Computed values

crystal, space group, case, method, remark, result, measured
Al3Sb2As, Cmcm, -, GGA-PBEsol, -, polycrystalline longitudinal sound velocity 4.419 km s⁻¹; transverse elastic wave velocity in the polycrystal 2.081 km s⁻¹; Debye temperature derived from elastic moduli 251.0 K, -
Cd2Hg3S2Se3, Cm, -, PET-MAD-S 1.6 (machine-learned potential), -, transverse elastic wave velocity in the polycrystal 1.433 km s⁻¹; Debye temperature derived from elastic moduli 158.7 K, -
SnGeSSe3, Cm, "sheet, 2 layers", HSE06+D3(BJ), doubtful, VBM depth below vacuum 6.15 eV, -
BaRh₂Zn, R3m, "neutral Rh antisite on the Zn site, 32-atom simulation cell", r²SCAN, -, mean outward displacement of first-shell atoms from the defect site 0.033 Å; displacement d_max of the most displaced host atom 0.105 Å, -
Sr2Sn2Bi, -, "(110) film, about 9 Å thick (on the ordered crystal's own axes), with Ge for the outermost Sn", GGA-PBEsol, -, nearest-neighbor distance averaged over all atoms 2.987 Å; thickness excluding van der Waals radii 7.235 Å; shortest interatomic distance between a substituted site and the remainder of the film 2.607 Å, -
theta-Al₂O₃, -, "Ge substituting for O (site 2 of 3), substituted fraction x = 1/36", GGA-PBEsol, -, calculated largest energy gap near the Fermi level 1.917 eV; calculated electronic gap between occupied and empty levels 0.319 eV, "undoped Al2O3 (θ, C2/m): band gap = 7.4 eV"
LiSr₃Ru₂O₉, P-3, "W substituting for Sr (site 1 of 2), substituted fraction x = 1/9", PBEsol+DMFT, -, highest long-lived on-site d-electron moment in the paramagnetic (PM) phase 1.048 μB; maximum instantaneous local moment of a d shell 1.936 μB, -
(0 1 0) MoRhP surface, Pnma, 7.8 Å slab, SG4, -, E_vac − EF 4.64 eV, -